{"formula": "reaction of Si(NHSiH3)2(NH2)-NH2 (cluster model of silicon nitride) with HO2⁻ in water that cleaves the Si-N bond of the cluster while leaving the O-O bond of HO2⁻ intact", "case": "plus 3 explicit H2O, etchant conc. 1 M, proceeding associatively", "xc": "LC-ωPBE-D3(BJ)/SMD//B3LYP-D4", "remark": "this method missed its lab check; in ωB97M-V/SMD it lies below a neighboring minimum, so is no barrier from that side", "ΔG‡ for Si-N bond cleavage via TS3 measured from the separated reactants at 25 °C [kJ mol⁻¹]": 21.3}
{"formula": "In-As bond breaking by HF(aq) in InAs modeled as an In(OH)2(H2O)-AsH2 cluster", "case": "no further explicit waters, etchant at 1 mol/L, a path on which the metal first binds the new group", "xc": "ωB97M-V/C-PCM//B3LYP-D4", "remark": "this method missed its lab check; in ωB97M-V/SMD it lies below a neighboring minimum, so is no barrier from that side; includes the metal's uptake of water; the metal may hold too few waters", "ΔG‡ for In-As bond cleavage via TS3 measured from the separated reactants at 25 °C [kJ mol⁻¹]": 31.9}
{"formula": "In-P bond breaking by HF(aq) in InP modeled as an In(OH)2(H2O)-PH2 cluster", "case": "6 additional explicit H₂O, etchant at 1 mol L⁻¹, path starting with binding of the new group at the metal center", "xc": "PBE0-D3(BJ)/SMD//B3LYP-D4", "remark": "this method missed its lab check; no saddle was found, so a constrained structure stands in for it; includes the metal's uptake of water; the metal may hold too few waters", "ΔG‡ for In-P bond cleavage via TS3 measured from the separated reactants at 25 °C [kJ mol⁻¹]": 9.6}
{"formula": "the aqueous cleavage of the Si-Si bond of SiH(SiH3)F-SiH3 (a cluster model of silicon) by water (helped by H3PO4)", "case": "3 further explicit waters, etchant at 1 mol/L, associative path", "xc": "ωB97M-V/SMD//B3LYP-D4", "remark": "this method missed its lab check; in ωB97M-V/SMD it lies below a neighboring minimum, so is no barrier from that side", "free energy of the third transition state (3 hydrogen transfers) relative to the isolated reactants at 25 °C [kJ mol⁻¹]": 101.5}
{"formula": "HF2⁻-mediated Si–Si scission of SiF3-Si(SiH3)(GeH3)2 (a cluster representing SiGe) in aqueous medium", "case": "plus 3 explicit H2O, etchant conc. 1 M, proceeding associatively", "xc": "ωB97M-V/C-PCM//B3LYP-D4", "remark": "this method missed its lab check; the vibrations don't confirm a saddle", "relative Gibbs energy of transition state 3 (separated reactants = 0), Si–Si bond cleavage, 25 °C [kJ mol⁻¹]": 28.8}
{"formula": "Sn-O bond cleavage of cluster Sn(OH)3-OSn(OH)3 (modelling SnO2) by aqueous oxalic acid", "case": "3 additional explicit H₂O, etchant at 1 mol L⁻¹, path starting with binding of the new group at the metal center", "xc": "PBE0-D3(BJ)/SMD//B3LYP-D4", "remark": "this method missed its lab check; no saddle was found, so a constrained structure stands in for it; includes the metal's uptake of water; the metal may hold too few waters; forms with a further bridge, which can be much lower, were left out", "ΔG‡ for Sn-O bond cleavage via TS3 measured from the separated reactants at 25 °C [kJ mol⁻¹]": -84.5}
{"formula": "the aqueous cleavage of the Si-H bond of Si-H at a corner of a ten-atom cage cut from silicon and capped with H, as on a (111) face (a cluster model of silicon) by water (helped by NH3)", "case": "3 further explicit waters, etchant at 1 mol/L, associative path", "xc": "PBE0-D3(BJ)/SMD//B3LYP-D4", "remark": "this method missed its lab check; in ωB97M-V/SMD it lies below a neighboring minimum, so is no barrier from that side", "TS3 free energy referenced to the free reactants (H transfer, 25 °C) [kJ mol⁻¹]": 84.5}
{"formula": "aqueous Si(OSiH3)F2-OSiH3 + HF2⁻ reaction (Si–O cleavage, SiO2 cluster model)", "case": "plus 2 explicit H2O, etchant conc. 1 M, proceeding associatively", "xc": "r2SCAN-D4/SMD//B3LYP-D4", "remark": "this method missed its lab check; in ωB97M-V/SMD it lies below a neighboring minimum, so is no barrier from that side", "TS3 free energy referenced to the free reactants (H transfer, 25 °C) [kJ mol⁻¹]": 5.5}
{"formula": "Si–O bond cleavage in Si(OSiH3)(OH)2-OH (SiO2 cluster model) by two HF molecules in aqueous solution", "case": "extra explicit H2O: 3, etchant: 1 mol/L, preassociated, mechanism: associative", "xc": "ωB97M-V/SMD//B3LYP-D4", "remark": "this method missed its lab check", "Gibbs energy of the third activated complex (breaking of the Si-O bond and transfer of H) minus that of the separated reactants at 25 °C [kJ mol⁻¹]": 29.8, "G(product complex) − G(separated reactants) at 25 °C [kJ mol⁻¹]": -2.0}
{"formula": "aqueous cleavage of the Si-O bond of Si(OH)3-OB(OH)2 (a cluster model of borosilicate glass) by HF with H3PO4", "case": "extra explicit H2O: 3, etchant: 1 mol/L, preassociated, mechanism: associative", "xc": "LC-ωPBE-D3(BJ)/SMD//B3LYP-D4", "remark": "this method missed its lab check; in ωB97M-V/SMD it lies below a neighboring minimum, so is no barrier from that side", "TS3 free energy referenced to the free reactants (H transfer, 25 °C) [kJ mol⁻¹]": 15.2, "G_rel of the 4th TS (Si–O bond-breaking step, 25 °C, separated reactants as reference) [kJ mol⁻¹]": 24.7}
{"formula": "aqueous cleavage of the Si-O bond of Si(OH)3-OB(OH)3⁻ (a cluster model of borosilicate glass) by HF2⁻ with NH4⁺", "case": "extra explicit H2O: 3, etchant: 1 mol/L, preassociated, mechanism: associative", "xc": "PBE0-D3(BJ)/SMD//B3LYP-D4", "remark": "this method missed its lab check; in ωB97M-V/SMD it lies below a neighboring minimum, so is no barrier from that side", "ΔG‡ for Si-O bond cleavage via TS3 measured from the separated reactants at 25 °C [kJ mol⁻¹]": 19.4}
{"formula": "NH3-facilitated reaction of water with SiH2F-SiH3 (a silicon cluster model) that breaks the Si–Si bond in aqueous solution", "case": "plus 3 explicit H2O, etchant conc. 1 M, proceeding associatively", "xc": "LC-ωPBE-D3(BJ)/SMD//B3LYP-D4", "remark": "this method missed its lab check; in ωB97M-V/SMD it lies below a neighboring minimum, so is no barrier from that side", "TS3 free energy referenced to the free reactants (H transfer, 25 °C) [kJ mol⁻¹]": 39.4}
{"formula": "aqueous-phase hydrolysis of the Si-O linkage by water in the Si(OSiH3)(OH)2-OSiH3 cluster representing SiO2", "case": "model with 4 extra explicit waters, reacting associatively in pure water", "xc": "LC-ωPBE-D3(BJ)/SMD//B3LYP-D4", "remark": "this method missed its lab check; in ωB97M-V/SMD it lies below a neighboring minimum, so is no barrier from that side", "TS3 free energy referenced to the free reactants (H transfer, 25 °C) [kJ mol⁻¹]": 74.5}
{"formula": "oxidation by aqueous H2O2 plus NH3 of the Si-Si back bond of Si(OH)-Si at a corner of an H-capped Si10 cluster ((111) model)", "case": "stepwise oxidation by 1 molar preassociated etchant with 3 added explicit waters", "xc": "ωB97M-V/C-PCM//B3LYP-D4", "remark": "this method missed its lab check; no saddle was found, so a constrained structure stands in for it", "Gibbs energy of the third transition state relative to the separated reactants (Si-O forms, O-O breaks and H transfer, 25 °C) [kJ/mol]": 62.9}